Simulation summary

| Crystal | System | Theory | Remark | Result |
|---|---|---|---|---|
| interstitial H near the interface of SiO2 on the polar faces of 4H-SiC | 2.0 Å into the amorphous SiO2 from interface 2, the C face, (000-1), of 4H-SiC against SiO2, bonded to 1 O at charge +1, bonded to 1 C at charge -1 | HSE06 hybrid DFT | one site in one model; the H stays a proton, with its electrons on the stack's own atoms | integrated spin density in charge state 0 1 Bohr magnetons; H–O bond length, the shortest bond of the H atom, in charge state 0 0.976 Å; IAO charge of the H atom, charge state 0 0.39 e; maximum on-site spin moment from Hirshfeld partitioning, on C, charge state 0 0.59 Bohr magnetons |
| V_O with 2 added H near the a-SiO2/a-InGaZnO4 interface | distance from interface 1 into the amorphous SiO2: 0.3 Å | HSE06 hybrid DFT | one site in one model | integrated spin density in charge state +2 0.00 Bohr magnetons |